PET-MAD-S 1.6 (machine-learned potential) gives fluorite-type cobalt disilicide in Fm-3m (+0.8% (001) biaxial strain) a lowest optical phonon at the zone centre (negative if imaginary) of 294.1 cm⁻¹.
In the lab, unstrained ZnSe (F-43m) shows an electronic permittivity of 6.1 (300 K). PBEsol gives zinc monoselenide in P6<sub>3</sub>mc (fixed ZnS cell) a lowest optical phonon at the zone centre (negative if imaginary) of 16.23 cm⁻¹ and a mean electronic relative permittivity of 7.059.
PET-OMAD-S (machine-learned potential) predicts that Ag<sub>2</sub>LaPS<sub>4</sub> in C2/m has a lowest optical phonon at the zone centre (negative if imaginary) of -257.3 cm⁻¹.
MACE-MPA-0 (machine-learned potential) predicts that Mn<sub>2</sub>Co<sub>4</sub>GaSn in R-3m has a lowest optical phonon at the zone centre (negative if imaginary) of 117.2 cm⁻¹.